Computed values

Crystal & Symmetry & Method & Result \\
\hline
Ag₂(NO₃)Cl & #62 & r2SCAN+rVV10 & crystallographic density Dx 5.16 g cm⁻³; E_compound − E_competing phases -2 meV atom⁻¹; cohesion energy 3.44 eV atom⁻¹ \\
magnesium ruthenium fluoride MgRuF₆ & #148 & DFT (r2SCAN) & crystallographic density Dx 3.97 g cm⁻³; E_compound − E_competing phases -39 meV atom⁻¹; cohesion energy 4.34 eV atom⁻¹ \\
Ga₂TeSe₂ & #109 & r2SCAN+rVV10 & crystallographic density Dx 4.98 g cm⁻³; E_compound − E_competing phases -10 meV atom⁻¹; cohesion energy 3.38 eV atom⁻¹ \\
hafnium gallium carbide Hf₅Ga₂C₃ & #166 & DFT (r2SCAN) & crystallographic density Dx 11.45 g cm⁻³; E_compound − E_competing phases 9 meV atom⁻¹; cohesion energy 6.94 eV atom⁻¹; density of states at the Fermi energy 0.23 per eV per atom \\